{"formula": "HSe₂V", "case": "point defect Va_Se⁰ in a sheet, 48-atom supercell", "xc": "GGA-PBEsol", "electron affinity χ [eV]": 4.6}
{"formula": "InNiO₃", "sg": "#62", "case": "(0 0 1) facet, 5.1 Å thin film", "xc": "r²SCAN", "electron affinity χ [eV]": 5.9}
{"formula": "PS₃Zn", "sg": "#148", "case": "atomically thin sheet, 1 layer thick", "xc": "BEEF-vdW", "electron affinity χ [eV]": 4.3}
{"formula": "Al₂AsGaSb₂", "sg": "#8", "case": "(0 1 0) facet, 8.5 Å thin film", "xc": "GGA-PBEsol", "electron affinity χ [eV]": 4.2}
{"formula": "As₄Ga₄InN", "sg": "#160", "case": "(11-20) facet, 3.9 Å thin film", "xc": "r2SCAN+D3(BJ)", "electron affinity χ [eV]": 3.4}
{"formula": "SrTeO₄ (strontium tellurate)", "sg": "#13", "case": "(0 1 0) facet, 18.1 Å thin film", "xc": "HSE", "electron affinity χ [eV]": 2.7}
{"formula": "SnPo", "sg": "F-43m", "case": "(110) surface, 12.7 Å film", "xc": "mTASK", "electron affinity χ [eV]": 3.8}
{"formula": "AcN₄VZn₂", "sg": "#121", "case": "(1 0 0) facet, 5.3 Å thin film", "xc": "GGA-PBEsol", "electron affinity χ [eV]": 4.3}